Computed values

Pt3Te8 [R-3]
functional: PBEsol
compression modulus: 73 GPa